Q: What does r2SCAN meta-GGA give for a neutral P antisite on the Sb site (PSb) (next to 1 Al and 3 In) in In₄Al₄P₅Sb₃ (space group Pm) (64-atom cell)?
A: The mean outward shift of the defect site's first shell of neighbours is -0.201 Å and the largest shift of a host atom is 0.207 Å.

Q: What does DFT (PBEsol) give for a neutral Cu vacancy (VCu) in TbCuSi (space group P6₃/mmc) (24-atom cell)?
A: The mean outward shift of the defect site's first shell of neighbours is 0.011 Å and the largest shift of a host atom is 0.045 Å.

Q: What does r2SCAN meta-GGA give for a neutral O vacancy (Vac(O)) (site 2 of 2) in ScV₂AlO₆ (space group R3) (40-atom cell) (remark: doubtful: the cells may differ in a second way, such as a distortion that only some of them made, so their differences needn't come from the stated change)?
A: The mean outward shift of the defect site's first shell of neighbours is 0.066 Å and the largest shift of a host atom is 0.139 Å.

Task: estimate the r2SCAN meta-GGA result for a neutral Au vacancy (VAu) (11-fold site) in MgAu₅Al (space group P4/mmm) (28-atom cell).
Answer: mean outward shift of the defect site's first shell of neighbours -0.056 Å and largest shift of a host atom 0.118 Å

Task: estimate the r2SCAN meta-GGA result for a neutral Sn-on-Si antisite (site 4 of 4) in SnSiGe2 (space group P1) (32-atom cell).
Answer: mean outward shift of the defect site's first shell of neighbours 0.161 Å and largest shift of a host atom 0.213 Å

Q: What does r2SCAN meta-GGA give for a neutral Cu vacancy (VCu) in ZrCuGa (space group F-43m) (48-atom cell)?
A: The mean outward shift of the defect site's first shell of neighbours is -0.085 Å and the largest shift of a host atom is 0.242 Å.

Q: What does r2SCAN+D3(BJ) give for a neutral Te vacancy (site 1 of 4) in HfTiTe4 (space group P-3m1) (36-atom cell)?
A: The mean outward shift of the defect site's first shell of neighbours is 0.343 Å and the largest shift of a host atom is 0.373 Å.

Task: estimate the r2SCAN meta-GGA result for a neutral Hf vacancy (VHf) (site 1 of 2) in Hf₄ZrTiN₆ (space group P3) (36-atom cell).
Answer: mean outward shift of the defect site's first shell of neighbours 0.108 Å and largest shift of a host atom 0.135 Å

Task: estimate the r2SCAN meta-GGA result for a neutral Na vacancy (VNa) in NaFeAlH₆ (space group P312) (72-atom cell).
Answer: mean outward shift of the defect site's first shell of neighbours 0.002 Å and largest shift of a host atom 0.100 Å

Task: estimate the r2SCAN meta-GGA result for a neutral Hg antisite on the Te site (HgTe) (next to 1 Cd, 1 Hg and 2 Zn) in Cd₂HgZnTe₄ (space group Pm) (32-atom cell).
Answer: mean outward shift of the defect site's first shell of neighbours 0.126 Å and largest shift of a host atom 1.931 Å

Task: estimate the r2SCAN meta-GGA result for a neutral Sc vacancy (VSc) (site 2 of 2) in ordered Sc₀.₄In₀.₆N (space group R3m) (30-atom cell).
Answer: mean outward shift of the defect site's first shell of neighbours 0.304 Å and largest shift of a host atom 0.354 Å

Q: What does r2SCAN meta-GGA give for a neutral vanadium antisite on the Pt site (site 5 of 5) in TaVPt₁₄ (space group P4/mmm) (32-atom cell)?
A: The mean outward shift of the defect site's first shell of neighbours is -0.045 Å and the largest shift of a host atom is 0.118 Å.